Calculated properties

Calculations on a lone tantalum adatom on otherwise adsorbate-free β-Si3N4(0001) with r²SCAN+rVV10 (remark: the surface is metastable, as it has a lower form) yield a d(ad–N), shortest, most stable site of 2.03 angstrom, a had at the global-minimum site (zero at the clean surface's outermost atom) of 0.19 angstrom, an atoms-in-molecules (AIM) charge at the lowest-energy site of 1.90 e and a size of the adatom's Hirshfeld spin moment at its lowest-energy binding site of 0.94 Bohr magnetons.